Simulation summary

When AlNbO₄ (aluminum orthoniobate) [I4̄m2] (on the lattice of TiNbO4) is calculated with PBE+U, the calculated band gap is 1.89 eV.